First-principles data

Formula & Symmetry & Case & Method & Remark & Result \\
\hline
zinc-blende GaAs & F-43m & Zr on Ga's site, in its lowest form at each charge & DD-r2SCAN & - & E(1+/0) - E_VBM 1.04 eV; ∂(ε(+1/0) − E_VBM)/∂P -4 meV/GPa; pressure dependence of the (+1/0) level depth below EC, d(EC − ET)/dP 118 meV/GPa \\
a-InGaO (In:Ga = 1:5) & - & Ga atom (bonded to 4 O; 2.46 Å from the defect) at interstitial H (charge -1; as a hydroxyl; nearest metals Ga at 2.5 Å, Ga at 2.5 Å, Ga at 2.6 Å, Ga at 2.6 Å and Ga at 2.9 Å) & r2SCAN meta-GGA & not checked against measurements; a learned potential made the glass; metals trap two of the electrons, and in HSE06 such forms are almost never as stable as charge +1; includes a lasting rearrangement of the glass; without the cell's charged background, about 0.2 eV higher per unit of positive charge; with the core hole its sign may differ & initial-state Ga 1s core-level shift (CLS) from the mean Ga binding energy in the defect-free film 0.33 eV; initial-state gallium 1s core-electron binding energy minus that of the same atom without the defect 0.08 eV \\
rock-salt MgO & - & Li-on-Mg substitution adjacent to a N-on-O substitution, charge +3, spin 1/2, about Cs symmetry, nucleus: N with 2 O at 1.36 Å, 1 Li at 1.86 Å and 3 Mg at 2.34 to 2.46 Å, part of the defect and with the most spin & HSE06 hybrid DFT & - & nitrogen-14 hyperfine interaction tensor eigenvalue closest to zero 0.12 MHz; ¹⁴N HFC principal value Aii (second largest in magnitude) -1.49 MHz; principal ¹⁴N hyperfine coupling constant of largest magnitude 114 MHz; part of the ¹⁴N hyperfine constant a_iso due to core-electron spin polarization -37.3 MHz \\
wurtzite AlN & - & H-on-N substitution, charge q = 0, off-site relaxation of H, quasi-interstitial beside the vacant site & PBEsol (partly with r2SCAN force constants) + T-matrix & not checked against measurements & lowest-lying phonon scattering resonance frequency, phase-shift derived, sharp or broad 4.8 THz \\
silicon nitride wet-etch step in which two HF molecules cleave the Si-N bond of the model cluster Si(NHSiH3)(NH2)2-NHSiH3 in water & - & microsolvated by 3 additional H2O, c(preassociated etchant) = 1 mol/L, associative path & ωB97M-V/SMD//B3LYP-D4 & this method missed its lab check; probably overstates the barrier, as another protonated group would leave first; ωB97M-V's Si-N barriers are far below those from measured etch rates & electronic part (gas phase) of the Gibbs activation barrier at 25 °C 56.3 kJ/mol; continuum solvation component of the Gibbs free energy barrier at 25 °C -12.6 kJ/mol; ZPE correction to the activation free energy at 25 °C -3.3 kJ/mol; thermal enthalpy contribution to the Gibbs free energy of activation at 25 °C -2.8 kJ/mol; -TΔS term in the Gibbs free energy barrier at 25 °C 7.4 kJ/mol \\
clean (001) surface of monoclinic ZrO2 & - & ordered monolayer of C6H6O (R-OH → RO* + H*, R = phenyl, H* on a surface anion), coverage 3.73 molecules nm⁻², 1 per surface cell & BEEF-vdW on rev-vdW-DF2 geometries & not checked against measurements; the surface may rebuild to a lower form & ΔE_rxn per molecule (vs uncoated surface + gas, negative if favourable) -1.51 eV \\
oxygen vacancy in amorphous Ga–Zn–O (Ga:Zn = 1:5) & - & N = 150 atoms, sample 5 & HSE06 + transition-state theory with r2SCAN prefactors & a learned potential made the glass; not checked against measurements & log₁₀(D₀ / cm² s⁻¹) for charge state +2, 100–400 °C -1.2 \\
bare (110)-oriented GaP substrate & - & etch step *GaF2 + F2(g) → *GaF2-F + F (on 1 P), where F is shared with Ga (F2 splitting its F-F bond; once the site has reacted with 2 F2), 1.25 nm² surface cell & HSE06-D3(BJ)//r2SCAN+rVV10 & its k-points omit Γ, so the gap may be too wide; the molecule first splits at other atoms; the saddle covers only a later part of the step & theoretical thin-slab band gap including surface states at the transition state 2.30 eV \\